- Ni replacing Cu at the Σ5 [001](210) symmetrical tilt boundary of fcc Cu, 30-site bicrystal (narrowest width 3.6 Å, GBs 12 Å apart) with one Ni per 0.14 nm² of GB, stretched normal to the GB plane at 0 K with the lateral cell vectors frozen, strain defined with respect to the clean GB cell's length: r2SCAN (remark: the boundary hardly binds this guest, so it's unlikely to reach this coverage; not fully relaxed) radius of the largest void, to the nearest nucleus (at 18% strain) 2.8 Å, largest lateral slip between neighbouring atoms (at 18% strain) 1.1 Å